rutile GeO2 in #136, vacancy–gallium complex (v_O–Ga_Ge), in its lowest form at each charge by hybrid DFT (HSE06) (remark: not checked against measurements) -> minimum eigenvalue of the elastic dipole tensor P(q = +1), electron chemical potential at the VBM (positive for a defect that expands the host) -0.8 eV, middle eigenvalue of the elastic dipole tensor, charge state +1, E_F at the valence band maximum (positive for lattice expansion) 8.5 eV, largest principal value of the elastic dipole tensor in charge state +1 with the Fermi level at the VBM (positive for lattice expansion) 12.8 eV